Calculated properties

r²SCAN predicts that Hf1 O5 Se1 (space group Pnma) (remark: doubtful) has a hole mass (harmonic mean over directions) of 1.737 m_e. r²SCAN predicts that Sc2InN3 (space group P-3m1) has a hole mass (harmonic mean over directions) of 0.417 m_e. r²SCAN gives Ga3 In2 N8 Sb3 (space group Pm) (on the lattice of In2Ga3Al3N8) (remark: doubtful: the gap is so narrow that the bands may be inverted) a hole mass (harmonic mean over directions) of 1.108 m_e. r²SCAN predicts that As1 In6 P5 (space group C222) has a hole mass (harmonic mean over directions) of 0.144 m_e. GGA-PBEsol predicts that Al2 Cd1 S4 (space group I-4) (at 4 GPa) (remark: doubtful) has a hole mass (harmonic mean over directions) of 0.524 m_e. optB88-vdW predicts that ordered Ga₀.₁₂₅Al₀.₈₇₅P (space group Pm) (+2% uniaxial strain along [010], other dimensions held) has a hole mass (harmonic mean over directions) of 0.428 m_e. GGA-PBEsol gives Br1 Cl1 Cs2 I4 Sn1 (space group I4mm) (+3% biaxial strain in the (001) plane, other dimensions held) (remark: doubtful) a hole mass (harmonic mean over directions) of 0.825 m_e. PW91 predicts that BaPbTi2O6 (space group Pmm2) (remark: doubtful) has a hole mass (harmonic mean over directions) of 0.903 m_e. r²SCAN predicts that 8H-SiC (-0.75% uniaxial strain along [11-20]) has a hole mass (harmonic mean over directions) of 0.653 m_e. Experiment gives unstrained SiC (6H, P63mc) a hole mass of 1 m_e (single overall value). LAK gives Bi1 Li1 O12 V4 (space group P-1) (at 5 GPa) a hole mass (harmonic mean over directions) of 0.942 m_e. DFT-LDA predicts that Ba2 O6 Sn1 Zr1 (space group P4/mmm) (+1.2% biaxial strain in the (001) plane) (remark: doubtful) has a hole mass (harmonic mean over directions) of 1.305 m_e. GGA-PBEsol gives Zn2HfSnO6 (space group R3) (at 8 GPa) (remark: doubtful) a hole mass (harmonic mean over directions) of 2.990 m_e.